Calculations on the Co-Ni-Cu compound CoNiCu₂ [P2/c] (superlattice with a 2 + 2 repeat) with MACE-MPA-0 (machine-learned potential) yield a bulk modulus B_0 of 161 GPa.